orthorhombic MnAuGe in Cmcm, #63 by r²SCAN → E_f -0.02 eV/atom
monoclinic FeTiO3F in Cc, #9 by r2SCAN+U → bulk modulus 180 GPa
tetragonal BaV2Sb2 in I4/mmm, #139 by r²SCAN → theoretical VBM–CBM gap 0.00 eV
Cr2GaN MAX phase, double counting: fixed, bands: pbesol, kelvin: 600 by PBEsol+DMFT at 600 K with no U on the anions and a fixed double counting, paramagnetic → DMFT spectral gap in the paramagnetic state 0.0 eV, m*/m_band (DMFT) 4.25, DMFT-calculated electronic heat capacity coefficient per f.u. 55.7 mJ/(mol K²), largest screened local moment along one axis from paramagnetic DMFT 1.85 μ_B, largest unscreened (instantaneous) local moment along one axis within DMFT 2.62 μ_B
Sc2SnO4 in P21/c by r2SCAN+rVV10 → E_f -3.16 eV/atom
cubic NiSn2 in Fm-3m, #225 by r²SCAN → theoretical VBM–CBM gap 0.00 eV
ScAl2N3 in P3m1 by r²SCAN → cell volume per atom 10.8 Å^3/atom
orthorhombic silicon(IV) bromide in Pbcn, #60 by r²SCAN → E_f -0.92 eV/atom
rhombohedral Ba3In4O9 in R32, #155 by HSE → theoretical smallest valence-to-conduction band separation at the same k-point 3.08 eV
monoclinic RuSF2 in P2_1/c, #14 by r2SCAN+rVV10 → crystallographic density Dx 5.19 g/cm3, formation energy with respect to competing phases 54 meV atom⁻¹, crystal binding energy relative to isolated atoms 4.33 eV/atom, D(EF) 0.19 per eV per atom
Mo2N3 in P-62m by r²SCAN → crystallographic density Dx 7.04 g/cm3, crystal binding energy relative to isolated atoms 5.59 eV/atom, D(EF) 0.156 per eV per atom
trigonal Ni2Pd3 in P-3m1, #164 by r²SCAN → total magnetic moment per atom 0.00 Bohr magnetons per atom